Computed values

* VTaNbC3 (P3m1, #156): MACE-MPA-0 (machine-learned potential) shear modulus (VRH average) 189.3 GPa, Hill-averaged Young's modulus 473.6 GPa, elastic stiffness c11 565.1 GPa, elastic stiffness c12 178.9 GPa, elastic stiffness c13 215.7 GPa, elastic stiffness c33 502.2 GPa
* Sr3PCl3 (Pm-3m, #221): PET-OMat-S (machine-learned potential) shear modulus (VRH average) 22.12 GPa, Hill-averaged Young's modulus 54.58 GPa, elastic stiffness c11 81.46 GPa, elastic stiffness c12 10.50 GPa, elastic stiffness c44 15.97 GPa, Poisson's ratio (Voigt–Reuss–Hill average) 0.234